First-principles data

Crystal & Space group & Case & Method & Remark & Result \\
\hline
A-La2O3 & - & chromium-on-lanthanum substitution, μ_tot(q = 0) = 3 μB, μ_tot(q = -1) = 4 μB & HISS & one vibration describes it poorly; such values missed their lab check & dimensionless Huang–Rhys coupling constant S for the defect relaxing in charge state 0 from its charge -1 geometry 47; effective phonon frequency ħΩ for charge state 0 in the 0/-1 configuration coordinate diagram 36 meV; dimensionless Huang–Rhys coupling constant S for the defect relaxing in charge state -1 from its charge 0 geometry 78; effective phonon frequency ħΩ for charge state -1 in the 0/-1 configuration coordinate diagram 24 meV \\
α-Al2O3 & R-3c, #167 & interstitial nickel atom, μ_tot(q = -1) = 1 μB, μ_tot(q = -2) = 0 μB & hybrid DFT (HSE06) & one charge is never the lowest (negative U); one vibration describes it poorly; such values missed their lab check & dimensionless Huang–Rhys coupling constant S for the defect relaxing in charge state -1 from its charge -2 geometry 50; effective phonon frequency ħΩ for charge state -1 in the -1/-2 configuration coordinate diagram 31 meV; effective phonon frequency ħΩ for charge state -2 in the -1/-2 configuration coordinate diagram 54 meV; emission FWHM at 0 K for hole capture in charge state -2 0.61 eV \\